## a-Al2O3 with an OH site density of 7.2 sites/nm², reaction C2H3O2* + H* → AcOH at a full inhibitor layer of acetic acid (bound by AcOH + OH* → C2H3O2* + H2O; 5.4 per nm²), 1.11 nm² cell
transition-state theory on optB88-vdW//r2SCAN+rVV10 results
remark: r2SCAN+rVV10 missed its lab check on layers' densities and losses; an unconfirmed saddle; one patch of a glass that a learned potential made; other bonds change too; the loss may only thin the layer; the slab has a lower form; with estimated vibrations
lg(r_net / s⁻¹) per site, competing pathways excluded, T = 150 °C: -6.6
lg(r_net / s⁻¹) per site, competing pathways excluded, T = 250 °C: -2.8
lg(r_net / s⁻¹) per site, competing pathways excluded, T = 350 °C: -0.2
lg(r_net / s⁻¹) per site, competing pathways excluded, T = 450 °C: 1.7

## amorphous SiO2 of low density, one Kr atom, at one cell's lowest site, centred 3.53 Å from the nearest atom of the undisturbed glass, closest contact Kr to O 3.54 Å, at rest
r2SCAN+rVV10 results
remark: the glass is a bond-switching model
net Bader charge of the krypton atom: 0.01 e
maximum atomic displacement of the glass: 0.02 Å
ΔE_strain of the amorphous host: 0.00 eV

## cubic cobalt monosilicide (CoSi) [P213], unsupported (100) film with a thickness of 1.31 nm, made, 24 atomic layers, both faces Co/Si-terminated and cut 0.87 Å above the next Co/Si layer
PBEsol + non-self-consistent spin-orbit coupling on rescaled r2SCAN geometries results
remark: functionals differ widely on its moments
DOS at E_F: 0.530 states/(eV atom)

## bare W(110), H2O adsorbed on a full inhibitor layer of hexamethyldisilazane (bound by SiMe3(NHSiMe3) → Si2C6H18N* + ½ H2; 2.0 per nm²), 1.48 nm² cell
RPBE//r2SCAN+rVV10 results
remark: r2SCAN+rVV10 missed its lab check on layers' densities and losses; includes a rearrangement of the surface; some of the layer's molecules broke further as it was packed
ΔE_ads for the molecularly adsorbed state (negative = stable): -0.29 eV

## adsorbed F atom on Si-precovered Ru(0001), Si precoverage 15.7 × 10¹⁴ cm⁻², 1.02 nm² cell
rev-vdW-DF2 results
remark: the layer is metastable
d_min(F–Si), adsorbate F to surface Si: 1.62 Å

## one Ir atom on free-standing pristine monolayer h-BN, at 6% biaxial tension
HSE06+rVV10 on r2SCAN+rVV10 geometries results
remark: not checked against measurements
through-plane migration barrier across the sheet from the landing site: 2.16 eV

## B3 aluminum phosphide, carbon dopant on an aluminum site, charge +1, no free-carrier scattering, 1e20 defects/cm³
HSE06 (partly with r2SCAN force constants) + T-matrix and Boltzmann transport results
remark: the same calculation in r2SCAN missed its lab check on dopants that give free carriers; the defect's scattering is probably a little low
mean defect scattering rate of 1 THz phonons: 0.065 ns⁻¹
mean defect scattering rate of 1.5 THz phonons: 0.40 ns⁻¹
mean defect scattering rate of 2 THz phonons: 1.7 ns⁻¹
mean defect scattering rate of 3 THz phonons: 17 ns⁻¹
mean defect scattering rate of 4 THz phonons: 73 ns⁻¹
mean defect scattering rate of 6 THz phonons: 130 ns⁻¹

## rutile (titanium dioxide), titanium vacancy, charge -4, atom: O with 2 Ti at 1.80 to 1.81 Å, 2.1 Å from the defect
HSE06 ΔSCF on r2SCAN geometries results
remark: such values missed their lab check
binding-energy shift of the O 1s photoemission peak from its position in the defect-free material: -0.54 eV